Computed values

1. NaO2Br (P21/c), (010) surface, 11.3 Å film: HISS calculated smallest direct gap 4.521 eV
2. α-TiCl3: LDA density of states within about 0.2 eV of the Fermi level 0.675 states/eV per atom, spin polarisation near the Fermi level 97.12 %, largest spin moment on one atom 0.719 μB